Calculated properties

According to an estimate of the branch point (r²SCAN), ordered Mg<sub>0.5</sub>Hg<sub>0.5</sub>Se (Pmn2<sub>1</sub>) has a height of the branch point above the valence-band top of 1.09 eV.

According to an estimate of the branch point (r²SCAN+rVV10), chalcopyrite Ga<sub>0.5</sub>Al<sub>0.5</sub>As (I-42d) has a height of the branch point above the valence-band top of 0.53 eV.

At the an estimate of the branch point (r²SCAN+rVV10) level, BaGe2 (Pnma) shows a height of the branch point above the valence-band top of 0.15 eV.

At the an estimate of the branch point (r²SCAN+rVV10) level, ZnGaPS (R3m) shows a height of the branch point above the valence-band top of 0.76 eV.